DFT results

r2SCAN+rVV10 predicts that a 5-atom W cluster on bare TiN(111), ending in Ti (lowest form found, unreacted with the surface) (remark: this method missed its lab check; the program warned about an electronic state; the slab's magnetism may be an artefact) has a binding energy per atom against isolated adatoms (positive if bound) of 1.28 eV, an energy to detach one atom as an isolated adatom of 1.26 eV, an energy per atom relative to the bulk metal of 1.67 eV, a binding energy per atom against free atoms (positive if bound) of 6.69 eV and an energy to split into adsorbed clusters of 3 and 2 atoms of 1.58 eV.
r2SCAN+rVV10 gives a cluster of 3 Mg atoms on the bare (0001) surface of α-Al2O3 (lowest-energy isomer identified, without surface reaction) (remark: this method missed its lab check) a binding energy per atom against isolated adatoms (positive if bound) of 0.18 eV, an energy to detach one atom as an isolated adatom of 0.80 eV, an energy per atom relative to the bulk metal of -0.06 eV and a binding energy per atom against free atoms (positive if bound) of 1.88 eV.
RPBE gives a 2-atom Ru cluster on Ru(0001), with a quarter layer of O in hcp hollows (2×2) (lowest-energy configuration found, surface reaction allowed) (remark: the same calculation in r2SCAN+rVV10 missed its lab check; it reacts with the surface, and a lower structure may well be missing) a binding energy per atom against isolated adatoms (positive if bound) of 1.16 eV, an energy per atom relative to the bulk metal of 1.25 eV and a binding energy per atom against free atoms (positive if bound) of 4.73 eV.
RPBE predicts that Mo2 cluster adsorbed on the bare theta-TaN(0001) surface with Ta termination (lowest-energy isomer identified, without surface reaction) (remark: the same calculation in r2SCAN+rVV10 missed its lab check) has a binding energy per atom against isolated adatoms (positive if bound) of 0.36 eV, an energy to detach one atom as an isolated adatom of 0.71 eV, an energy per atom relative to the bulk metal of 0.53 eV and a binding energy per atom against free atoms (positive if bound) of 5.12 eV.
rev-vdW-DF2 gives Ti_4 supported on CH3-passivated Si(111), every top-layer Si atom capped by a single CH3 (lowest-energy isomer identified, without surface reaction) (remark: the same calculation in r2SCAN+rVV10 missed its lab check; an atom lies within the surface; includes the cost of raising sunken adatoms to the surface; a much lower form may have been missed; rests on an intact structure that is metastable against reacting with the surface) a binding energy per atom against isolated adatoms (positive if bound) of 0.21 eV and an energy to detach one atom as an isolated adatom of 1.50 eV.
HSE06+D3(BJ)//r2SCAN+rVV10 gives a 4-atom Ta cluster on α-cristobalite SiO2(101) with 4.9 single silanols per nm² (lowest form found, unreacted with the surface) (remark: the same calculation in r2SCAN+rVV10 missed its lab check; rests on an intact structure that is metastable against reacting with the surface) a binding energy per atom against isolated adatoms (positive if bound) of 3.23 eV, a binding energy per atom against free atoms (positive if bound) of 4.38 eV and an energy to split into adsorbed clusters of 2 and 2 atoms of 5.73 eV.
r2SCAN+rVV10 gives Sb 4-atom cluster on the bare (001) face of tetragonal W2N (β-Mo2N-type) (lowest-energy isomer identified, without surface reaction) (remark: this method missed its lab check; the slab's magnetism may be an artefact; the surface is metastable, as it has a lower form) a binding energy per atom against isolated adatoms (positive if bound) of -0.67 eV, an energy to detach one atom as an isolated adatom of -0.22 eV, a binding energy per atom against free atoms (positive if bound) of 4.45 eV and an energy to split into adsorbed clusters of 2 and 2 atoms of 1.93 eV.
r2SCAN+rVV10 gives the Cu_4 cluster on H-terminated Si0.5Ge0.5(100)-(2×1) (one H per dimer atom) (lowest-energy isomer identified, without surface reaction) (remark: this method missed its lab check; an atom lies within the surface; includes the cost of raising sunken adatoms to the surface; rests on an intact structure that is metastable against reacting with the surface; the flat form isn't level) a binding energy per atom against isolated adatoms (positive if bound) of 0.59 eV and an energy to detach one atom as an isolated adatom of 0.89 eV.
r2SCAN+rVV10 gives the clean AlN(10-10) surface with an adsorbed Ru_3 cluster (lowest-energy isomer identified, without surface reaction) (remark: this method missed its lab check; the flat form isn't level) a binding energy per atom against isolated adatoms (positive if bound) of 1.11 eV, an energy to detach one atom as an isolated adatom of 1.36 eV, an energy per atom relative to the bulk metal of 2.52 eV and a binding energy per atom against free atoms (positive if bound) of 4.15 eV.
DFT (PBEsol) predicts that a 3-atom Ta cluster on monolayer WS2 (lowest form found, unreacted with the surface) (remark: the same calculation in r2SCAN+rVV10 missed its lab check; rests on an intact structure that is metastable against reacting with the surface) has a binding energy per atom against isolated adatoms (positive if bound) of 2.67 eV, an energy per atom relative to the bulk metal of 3.48 eV and a binding energy per atom against free atoms (positive if bound) of 5.45 eV.
rev-vdW-DF2 predicts that a supported Cu_6 cluster on a graphene sheet (lowest-energy isomer identified, without surface reaction) (remark: the same calculation in r2SCAN+rVV10 missed its lab check) has a binding energy per atom against isolated adatoms (positive if bound) of 1.62 eV, an energy to detach one atom as an isolated adatom of 2.19 eV, an energy per atom relative to the bulk metal of 1.58 eV, a binding energy per atom against free atoms (positive if bound) of 2.02 eV, an energy to split into adsorbed clusters of 4 and 2 atoms of 1.96 eV and an energy to split into adsorbed clusters of 3 and 3 atoms of 2.45 eV.
DFT (PBEsol) gives 3-atom Cu cluster on H-covered Ge(100)-(2×1), each dimer atom bearing one H (lowest-energy isomer identified, without surface reaction) (remark: the same calculation in r2SCAN+rVV10 missed its lab check; an atom lies within the surface; includes the cost of raising sunken adatoms to the surface; rests on an intact structure that is metastable against reacting with the surface; the flat form isn't level) a binding energy per atom against isolated adatoms (positive if bound) of 0.44 eV and an energy to detach one atom as an isolated adatom of 0.76 eV.
r2SCAN+rVV10 gives indium cluster containing 5 atoms, supported on tantalum(110) (lowest-energy isomer identified, without surface reaction) (remark: this method missed its lab check) a binding energy per atom against isolated adatoms (positive if bound) of 0.25 eV, an energy to detach one atom as an isolated adatom of 0.37 eV, a binding energy per atom against free atoms (positive if bound) of 3.42 eV and an energy to split into adsorbed clusters of 3 and 2 atoms of 0.54 eV.
r2SCAN+rVV10 predicts that a 6-atom Ag cluster on bare wurtzite ZnO(10-10) (lowest form found, unreacted with the surface) (remark: this method missed its lab check) has a binding energy per atom against isolated adatoms (positive if bound) of 0.93 eV, an energy to detach one atom as an isolated adatom of 1.05 eV, an energy per atom relative to the bulk metal of 0.88 eV, a binding energy per atom against free atoms (positive if bound) of 2.29 eV, an energy to split into adsorbed clusters of 4 and 2 atoms of 0.55 eV and an energy to split into adsorbed clusters of 3 and 3 atoms of 1.22 eV.
DFT (PBEsol) gives Mn4 cluster adsorbed on monolayer MoS2 (lowest-energy isomer identified, without surface reaction) (remark: the same calculation in r2SCAN+rVV10 missed its lab check; rests on an intact structure that is metastable against reacting with the surface; its magnetic state differs between methods) a binding energy per atom against isolated adatoms (positive if bound) of 1.09 eV, an energy to detach one atom as an isolated adatom of 1.22 eV, a binding energy per atom against free atoms (positive if bound) of 2.47 eV and an energy to split into adsorbed clusters of 2 and 2 atoms of 1.68 eV.
DFT (PBEsol) predicts that the m-HfO2(-111)-supported Mn_5 cluster (bare support) (lowest-energy isomer identified, without surface reaction) (remark: the same calculation in r2SCAN+rVV10 missed its lab check; rests on an intact structure that is metastable against reacting with the surface) has a binding energy per atom against isolated adatoms (positive if bound) of 1.11 eV.
DFT (PBEsol) predicts that the clean MgO(100) surface with an adsorbed Au_6 cluster (lowest-energy isomer identified, without surface reaction) (remark: the same calculation in r2SCAN+rVV10 missed its lab check; a larger cell may hold a lower, longer shape) has a binding energy per atom against isolated adatoms (positive if bound) of 1.42 eV, an energy per atom relative to the bulk metal of 1.14 eV, a binding energy per atom against free atoms (positive if bound) of 2.59 eV, an energy to split into adsorbed clusters of 4 and 2 atoms of 1.52 eV and an energy to split into adsorbed clusters of 3 and 3 atoms of 2.83 eV.
r2SCAN+rVV10 gives iridium cluster containing 4 atoms, supported on rhodium(111) (lowest-energy isomer identified, without surface reaction) (remark: this method missed its lab check; the slab's magnetism may be an artefact) a binding energy per atom against isolated adatoms (positive if bound) of 0.92 eV, an energy to detach one atom as an isolated adatom of 1.48 eV, an energy per atom relative to the bulk metal of 1.50 eV, a binding energy per atom against free atoms (positive if bound) of 6.08 eV and an energy to split into adsorbed clusters of 2 and 2 atoms of 1.90 eV.
r2SCAN+rVV10 gives the clean GaN(10-10) surface with an adsorbed Ag_3 cluster (lowest-energy isomer identified, without surface reaction) (remark: this method missed its lab check) a binding energy per atom against isolated adatoms (positive if bound) of 0.57 eV, an energy to detach one atom as an isolated adatom of 0.70 eV, an energy per atom relative to the bulk metal of 0.90 eV and a binding energy per atom against free atoms (positive if bound) of 2.27 eV.
RPBE predicts that silver cluster containing 6 atoms, supported on titanium(0001) (lowest-energy isomer identified, without surface reaction) (remark: the same calculation in r2SCAN+rVV10 missed its lab check; a larger cell may hold a lower, longer shape; the slab's magnetism may be an artefact) has a binding energy per atom against isolated adatoms (positive if bound) of 0.06 eV, an energy to detach one atom as an isolated adatom of 0.11 eV, an energy per atom relative to the bulk metal of -0.45 eV, a binding energy per atom against free atoms (positive if bound) of 2.47 eV, an energy to split into adsorbed clusters of 4 and 2 atoms of 0.10 eV and an energy to split into adsorbed clusters of 3 and 3 atoms of 0.03 eV.
DFT (PBEsol) predicts that silver cluster containing 4 atoms, supported on molybdenum(110) (lowest-energy isomer identified, without surface reaction) (remark: the same calculation in r2SCAN+rVV10 missed its lab check) has a binding energy per atom against isolated adatoms (positive if bound) of 0.16 eV, an energy to detach one atom as an isolated adatom of 0.27 eV, an energy per atom relative to the bulk metal of -0.11 eV, a binding energy per atom against free atoms (positive if bound) of 3.20 eV and an energy to split into adsorbed clusters of 2 and 2 atoms of 0.37 eV.